Calculated properties

CdTeMoO<sub>6</sub> in P-42<sub>1</sub>m, no. 113, atomically thin sheet, 1L / PBE+D3(BJ) / mean electron effective mass 1.11 electron masses
CuO in P42/mmc / revPBE+D3(BJ) / density of states within about 0.2 eV of the Fermi level 0.566 states/eV per atom / mean Fermi velocity 2.904 10⁵ m/s
Si-II / SCC-DFTB (tight binding) / density of states within about 0.4 eV of the Fermi level 0.388 states/eV per atom
Al4PAs3 in I-42m / MACE-MPA-0 (machine-learned potential) / bulk modulus 89 GPa
gamma-Ge<sub>3</sub>N<sub>4</sub>, point defect C<sub>N</sub>, 12.5% C doping / revPBE+D3(BJ) / net spin moment of the cell 0.965 μB / largest spin moment on one atom 0.182 μB
Pb<sub>3</sub>STe<sub>2</sub> in I4/mmm, no. 139, point defect O<sub>i</sub><sup>0</sup>, pure-element reservoirs, 30-atom supercell / SevenNet-l3i5 (machine-learned potential) / formation energy -0.4 eV
Cd<sub>2</sub>Hg<sub>3</sub>ZnTe<sub>6</sub> (010) in Cm, no. 8, 6.7 Å thick film / DFT (LDA) / surface energy 0.3 J/m²
TaP<sub>4</sub> (001) in C2/c, no. 15, 5.5 Å thick film / DFT-PBEsol / surface energy 0.9 J/m²